r2SCAN+SOC gives Ti-site Hf (Hf_Ti) in cubic Ti6Pt7Al16 (#225) (1 of 6 replaced) a density of states within about 0.4 eV of the Fermi level of 0.274 states/eV per atom. TASK gives a (110) surface slab of KNa2P (approximately 8 Å thick, indexed in the ordered unit cell, with Ag on the outermost Na sites) a work function of 2.66 eV.